Computed values

r2SCAN-D4/SMD//B3LYP-D4 gives Si-O bond breaking by H2SO4(aq) in SiO2 modeled as a Si(OH)3-OSiH3 cluster (microsolvated by 3 additional H2O, c(preassociated etchant) = 1 mol/L, associative path) (remark: this method missed its lab check; in ωB97M-V/SMD it lies below a neighboring minimum, so is no barrier from that side) a G(TS1) − ΣG(isolated reactants) at 25 °C (Si–O bond formation and 2 H transfers) of 53.1 kJ/mol.

PBE0-D3(BJ)/SMD//B3LYP-D4 gives the aqueous cleavage of the Ge-Si bond of Ge(OSiH3)2(SiH3)-SiH3 (a cluster model of SiGe under its native oxide) by F⁻ (microsolvated by 3 extra waters, 1 mol/L etchant, associative route) (remark: this method missed its lab check; no saddle was found, so a constrained structure stands in for it) a Gibbs free energy of the first transition state (Ge-F bond formation) relative to the separated reactants at 25 °C of 51.6 kJ/mol.

LC-ωPBE-D3(BJ)/SMD//B3LYP-D4 gives the aqueous cleavage of the Si-Si bond of SiH2(OH)-SiH2CH3 (a cluster model of carbon-doped silicon) by F⁻ (3 further explicit waters, etchant at 1 mol/L, associative path) (remark: this method missed its lab check; no saddle was found, so a constrained structure stands in for it) a Gibbs free energy of the first transition state (Si-F bond formation) relative to the separated reactants at 25 °C of 51.9 kJ/mol.

DLPNO-CCSD(T)/CBS//B3LYP-D4 plus ωB97M-V/SMD solvation predicts that hydrolytic cleavage of the silicon–carbon bond in Si(OH)2F-CH2SiH3 (a molecular model for SiC or SiCO) by liquid water (in neat water with 3 additional explicit waters, associative route) (remark: this method missed its lab check; in ωB97M-V/SMD it lies below a neighboring minimum, so is no barrier from that side) has a G(TS1) − ΣG(isolated reactants) at 25 °C (Si–O bond formation and 3 H transfers) of 92.9 kJ/mol.

ωB97M-V/C-PCM//B3LYP-D4 gives the H2O2-induced oxidation in water of the Ge–Si linkage in a GeH(SiH3)F–SiH3 cluster representing SiGe (stepwise oxidative pathway, 1 M etchant, 3 added explicit waters) (remark: this method missed its lab check; in ωB97M-V/SMD it lies below a neighboring minimum, so is no barrier from that side) a G(TS1) − ΣG(isolated reactants) at 25 °C (Si–O bond formation and 2 H transfers) of 80.8 kJ/mol.

ωB97M-V/SMD//B3LYP-D4 gives the Ge–N bond-breaking step in wet etching of surface-oxidized germanium nitride by aqueous H2O2 (Ge(OH)3-NHGe(OH)3 cluster, no O–O scission) (microsolvated by 3 extra waters, 1 mol/L etchant, associative route) (remark: this method missed its lab check; in ωB97M-V/SMD it lies below a neighboring minimum, so is no barrier from that side) a Gibbs free energy of the first transition state (Ge-O bond formation and H transfer) relative to the separated reactants at 25 °C of 46.2 kJ/mol.

PBE0-D3(BJ)/SMD//B3LYP-D4 gives the acetic acid attack in water that cleaves the Si–O bond of a Si(OH)F2-OSiH3 cluster used to model SiO2 (microsolvated by 3 extra waters, 1 mol/L etchant, associative route) (remark: this method missed its lab check; in ωB97M-V/SMD it lies below a neighboring minimum, so is no barrier from that side) a Gibbs free energy of the first transition state (Si-O bond formation) relative to the separated reactants at 25 °C of 37.7 kJ/mol.

ωB97M-V/C-PCM//B3LYP-D4 predicts that the aqueous oxidation of the Si-Si bond of SiF-Si across the dimer of a nine-atom cage cut from Si(100) and capped with H (a cluster model of silicon) by H2O2 (stepwise oxidative pathway, 1 M etchant, 3 added explicit waters) (remark: this method missed its lab check; in ωB97M-V/SMD it lies below a neighboring minimum, so is no barrier from that side) has a Gibbs free energy of the first transition state (Si-O bond formation and H transfer) relative to the separated reactants at 25 °C of 67.9 kJ/mol.

PBE0-D3(BJ)/SMD//B3LYP-D4 gives water-induced Ge–H bond rupture in Ge(SiH3)(OH)2–H, a cluster model for SiGe, in aqueous solution (in neat water with 3 additional explicit waters, associative route) (remark: this method missed its lab check; in ωB97M-V/SMD it lies below a neighboring minimum, so is no barrier from that side) a G(TS1) − ΣG(isolated reactants) at 25 °C (Ge–O bond formation and 2 H transfers) of 85.6 kJ/mol.

ωB97M-V/C-PCM//B3LYP-D4 gives the reaction of SiF3–OSiF3 (model compound for SiO2) with HF and the H3O⁺ ion that cleaves the Si–O linkage in water (microsolvated by 3 additional H2O, c(preassociated etchant) = 1 mol/L, associative path) (remark: this method missed its lab check; in ωB97M-V/SMD it lies below a neighboring minimum, so is no barrier from that side) a Gibbs free energy of the first transition state (Si-F bond formation and H transfer) relative to the separated reactants at 25 °C of 42.7 kJ/mol and a free energy of the Si–O bond-breaking transition state TS4 relative to the isolated reactants at 25 °C of 45.9 kJ/mol.

ωB97M-V/SMD//B3LYP-D4 predicts that the breaking of the Si-Ge bond in a cluster model of SiGe, SiHF2-GeH3, on reaction with OH⁻ in the aqueous phase (microsolvated by 3 extra waters, 1 mol/L etchant, associative route) (remark: this method missed its lab check; no saddle was found, so a constrained structure stands in for it) has a Gibbs free energy of the first transition state (Si-O bond formation and H transfer) relative to the separated reactants at 25 °C of 37.4 kJ/mol.

ωB97M-V/SMD//B3LYP-D4 gives the cleavage of the Si–Br bond in the Si(SiH3)3–Br cluster model of halogen-etched silicon by HF2⁻ in aqueous solution (microsolvated by 3 extra waters, 1 mol/L etchant, associative route) (remark: this method missed its lab check; no saddle was found, so a constrained structure stands in for it) a Gibbs free energy of the first transition state (Si-F bond formation) relative to the separated reactants at 25 °C of 28.7 kJ/mol and a Gibbs free energy of TS2 (Si–Br bond cleavage) relative to the separated reactants at 25 °C of 25.3 kJ/mol.

PBE0-D3(BJ)/SMD//B3LYP-D4 gives the aqueous cleavage of the Hf-O bond of Hf(OH)3-OAl(OH)2(H2O) (a cluster model of doped or mixed HfO2) by H3PO4 (3 further explicit waters, etchant at 1 mol/L, a path on which the metal first binds the new group) (remark: this method missed its lab check; no saddle was found, so a constrained structure stands in for it; in ωB97M-V/SMD it lies below a neighboring minimum, so is no barrier from that side; includes the metal's uptake of water; the metal may hold too few waters; forms with a further bridge, which can be much lower, were left out) a Gibbs free energy of the first transition state (Hf-O bond formation) relative to the separated reactants at 25 °C of -42.8 kJ/mol.

ωB97M-V/SMD//B3LYP-D4 gives hydrolytic Si–O bond scission in water for the SiH(OH)2–OSiH3 cluster model of hydrogen silsesquioxane (HSQ) (in neat water with 3 additional explicit waters, associative route) (remark: this method missed its lab check; in ωB97M-V/SMD it lies below a neighboring minimum, so is no barrier from that side) a G(TS1) − ΣG(isolated reactants) at 25 °C (Si–O bond formation and 2 H transfers) of 82.1 kJ/mol and a ΔG(separated reactants → TS2) for Si–O bond cleavage with transfer of hydrogen at 25 °C of 75.8 kJ/mol.

LC-ωPBE-D3(BJ)/SMD//B3LYP-D4 gives the oxidative attack of CH3C(O)OOH on the Si–H bond of the SiGe model cluster SiH2(GeH3)-H in aqueous solution (stepwise oxidative pathway, 1 M etchant, 3 added explicit waters) (remark: this method missed its lab check; in ωB97M-V/SMD it lies below a neighboring minimum, so is no barrier from that side) a G(TS1) − ΣG(isolated reactants) at 25 °C (Si–O bond formation and 2 H transfers) of 88.8 kJ/mol.